1. interstitial-type H defect near the boundary of non-crystalline HfO2 on non-crystalline In2O3, d = 2.3 Å from interface 1 into a-In2O3, bonding: 1 O (q = +1), 2 In (q = -1): r²SCAN (remark: one site in one model; one charge is only metastable; includes a wider rearrangement of the stack; its depth differs with its charge; the same calculation in HSE06 missed its lab check) defect level (+1/-1) above E_V of a-In2O3 2.61 eV